Simulation summary

Pd4Ni3SrO12 (Im-3, #204) / r2SCAN+U / plasma frequency: 1.51 eV / rms Fermi velocity: 1.59 ×10⁵ m/s / resistivity times mean free path: 44.0 ×10⁻¹⁶ Ω m² / spin polarisation of current: 60 %